KNa2Au3P2 (space group R-3m), sheared by +3% between the [1-100] and [0001] axes by r2SCAN -> strain energy Es 1.119 meV atom⁻¹, shear component of the stress tensor 0.515 GPa